Calculated properties

Formula & Symmetry & Case & Theory & Result \\
\hline
K2HfI6 & R-3 & - & r2SCAN+D3(BJ) & softest optical mode frequency at q = 0 (negative if unstable) 13.19 cm-1 \\
tetragonal Cd$_{2}$Y$_{6}$Ga$_{3}$Si & I4mm & - & SevenNet-l3i5 (machine-learned potential) & softest optical mode frequency at q = 0 (negative if unstable) 51.49 cm-1 \\
Zn2Ga3AlO8 & R-3m & +3% biaxial strain in the (0001) plane, other dimensions held & r2SCAN & softest optical mode frequency at q = 0 (negative if unstable) 133.8 cm-1; mean high-frequency relative permittivity 3.802; orientationally averaged refractive index in the long-wavelength limit 1.950; refractive index difference n$_{e}$ − n$_{o}$ -0.043 \\
orthorhombic CaO$_{4}$Br$_{2}$ & Ccce & at the lattice parameters of SrO$_{4}$Br$_{2}$ & r2SCAN+D3(BJ) & softest optical mode frequency at q = 0 (negative if unstable) 72.62 cm-1 \\
PtB & P63/mmc & - & PBEsol & softest optical mode frequency at q = 0 (negative if unstable) 104.7 cm-1 \\
orthorhombic Ru$_{2}$Cu$_{2}$Co & Immm & at the lattice parameters of Ru$_{2}$Rh$_{2}$Co & r2SCAN & softest optical mode frequency at q = 0 (negative if unstable) 87.56 cm-1 \\
cubic cesium cadmium chloride & Pm$\bar{3}$m & - & r2SCAN & softest optical mode frequency at q = 0 (negative if unstable) 48.68 cm-1 \\
cubic Pt$_{7}$Cu & Fm$\bar{3}$m & - & PET-OMat-S (machine-learned potential) & softest optical mode frequency at q = 0 (negative if unstable) 72.51 cm-1 \\
tetragonal Ti$_{2}$Sn & I4/mmm & [001], [100] shear strain component = +2.4% & r2SCAN & softest optical mode frequency at q = 0 (negative if unstable) 189.7 cm-1 \\
WMoO6 & R3m & - & HSE06 & softest optical mode frequency at q = 0 (negative if unstable) 27.60 cm-1 \\
Lu2O2S & P-3m1 & - & PBEsol & softest optical mode frequency at q = 0 (negative if unstable) 102.6 cm-1; mean high-frequency relative permittivity 5.425; orientationally averaged refractive index in the long-wavelength limit 2.329; refractive index difference n$_{e}$ − n$_{o}$ -0.029 \\
Zr2MoAu & Fm-3m & - & BEEF-vdW & softest optical mode frequency at q = 0 (negative if unstable) 121.4 cm-1 \\
tetragonal YAlO$_{2}$S & P4mm & - & MACE-MPA-0 (machine-learned potential) & softest optical mode frequency at q = 0 (negative if unstable) 210.0 cm-1 \\
triclinic SOF$_{2}$ (thionyl fluoride) & P1 & - & optPBE-vdW & softest optical mode frequency at q = 0 (negative if unstable) 63.31 cm-1 \\
rhombohedral LaPdCuZn & R3m & - & PET-OMat-S (machine-learned potential) & softest optical mode frequency at q = 0 (negative if unstable) 85.35 cm-1 \\
rhombohedral Ga$_{4}$PAsSb$_{2}$ & R3m & - & r2SCAN & softest optical mode frequency at q = 0 (negative if unstable) 41.63 cm-1 \\